First-principles data

- monoclinic Pd8Sn2Bi (space group C2/m), +0.8% uniaxial strain parallel to [100]: BEEF-vdW theoretical bandgap energy 0.00 eV